Computed values

r2SCAN with spin–orbit coupling gives monoclinic InAgP2O7 (space group P21/c) a spin-splitting energy ΔE (VB) of 0.00 meV, a valence-band spin-splitting coefficient α of 0.00 eV Å, a conduction band spin-splitting energy of 0.00 meV and a k-linear conduction-band spin-splitting coefficient of 0.00 eV Å.

r2SCAN with spin–orbit coupling predicts that tetragonal ReCs2OCl5 (space group I4mm) has a spin-splitting energy ΔE (VB) of 0.00 meV and a conduction band spin-splitting energy of 0.00 meV.

r2SCAN with spin–orbit coupling gives trigonal NaCsPH (space group P3m1) a spin-splitting energy ΔE (VB) of 0.00 meV and a conduction band spin-splitting energy of 0.00 meV.

r2SCAN with spin–orbit coupling gives K8Sb2Po (space group Immm) a spin-splitting energy ΔE (VB) of 0.00 meV, a valence-band spin-splitting coefficient α of 0.00 eV Å, a conduction band spin-splitting energy of 0.00 meV and a k-linear conduction-band spin-splitting coefficient of 0.00 eV Å.

r2SCAN with spin–orbit coupling gives tetragonal GaTlNa2Se4 (space group I-42m) a spin-splitting energy ΔE (VB) of 22 meV and a conduction band spin-splitting energy of 2 meV.

r2SCAN with spin–orbit coupling predicts that CuAlP2S6 (space group R3) has a spin-splitting energy ΔE (VB) of 22 meV and a conduction band spin-splitting energy of 0.00 meV.

r2SCAN with spin–orbit coupling gives triclinic C21H14BrFO2S (space group P-1) a spin-splitting energy ΔE (VB) of 0.00 meV, a valence-band spin-splitting coefficient α of 0.00 eV Å, a conduction band spin-splitting energy of 0.00 meV and a k-linear conduction-band spin-splitting coefficient of 0.00 eV Å.

r2SCAN with spin–orbit coupling gives Hf2ON2 (space group P1) a spin-splitting energy ΔE (VB) of 19 meV, a conduction band spin-splitting energy of 0.00 meV and a k-linear conduction-band spin-splitting coefficient of 0.08 eV Å.

r2SCAN with spin–orbit coupling predicts that orthorhombic MgSrBaAsP (space group Cmc21) has a spin-splitting energy ΔE (VB) of 5 meV, a valence-band spin-splitting coefficient α of 0.27 eV Å and a conduction band spin-splitting energy of 0.00 meV.

r2SCAN with spin–orbit coupling gives monoclinic C9H6O4 (space group P21/c) a spin-splitting energy ΔE (VB) of 0.00 meV, a valence-band spin-splitting coefficient α of 0.00 eV Å, a conduction band spin-splitting energy of 0.00 meV and a k-linear conduction-band spin-splitting coefficient of 0.00 eV Å.

r2SCAN with spin–orbit coupling gives monoclinic SrSiAs2 (space group C2/c) a spin-splitting energy ΔE (VB) of 0.00 meV, a valence-band spin-splitting coefficient α of 0.00 eV Å, a conduction band spin-splitting energy of 0.00 meV and a k-linear conduction-band spin-splitting coefficient of 0.00 eV Å.

r2SCAN with spin–orbit coupling predicts that rhombohedral ordered RbI0.125Br0.5Cl0.375 (space group R-3m) has a spin-splitting energy ΔE (VB) of 0.00 meV, a valence-band spin-splitting coefficient α of 0.00 eV Å, a conduction band spin-splitting energy of 0.00 meV and a k-linear conduction-band spin-splitting coefficient of 0.00 eV Å.